DFT results

Cs2SiClBr5 (I4mm) was studied in DFT (PBEsol), where its formation energy equals -1.44 eV atom⁻¹.